Simulation summary

Within r2SCAN, Ta2NbSi6 (space group C222) is found to have a mean atomic volume of 14 Å^3/atom.
NaLiS (space group F-43m) was studied in PBE+D3, where its mean atomic volume equals 19 Å^3/atom.
Within PET-OMAD-S (machine-learned potential), InGaAsBi (space group R3m) is found to have a mean atomic volume of 30 Å^3/atom.
Within r²SCAN+D3(BJ), ordered Ga0.5Al0.5As0.5Sb0.5 (space group P3m1) is found to have a mean atomic volume of 25 Å^3/atom.
Within PBE, CoRh (space group P4/mmm) is found to have a mean atomic volume of 13 Å^3/atom.
Ta7NbC2N2 (space group Pm) was studied in PET-OMat-S (machine-learned potential), where its mean atomic volume equals 14 Å^3/atom.
Within MACE-MPA-0 (machine-learned potential), In2Ga3AlAsP5 (space group Cm) is found to have a mean atomic volume of 23 Å^3/atom.
Within MACE-MPA-0 (machine-learned potential), ScGaIn2O6 (space group R3) is found to have a mean atomic volume of 12 Å^3/atom.